| Formula | Case | Functional | Remark | Bond angle Si-O-Si [degrees] |
|---|---|---|---|---|
| Si | Te–O defect pair (Te(Si)–Oᵢ), charge +1, Cs symmetry, atom: the defect's O, with 2 Si as neighbours | r²SCAN | - | 159 |
| beta-Si₃N₄ | O–O defect pair (O(N)–Oᵢ), charge -1, Cs symmetry, atom: the defect's O with the longer distance to its nearest Si, with 2 Si as neighbours | r²SCAN | the structure may be metastable in r2SCAN | 131 |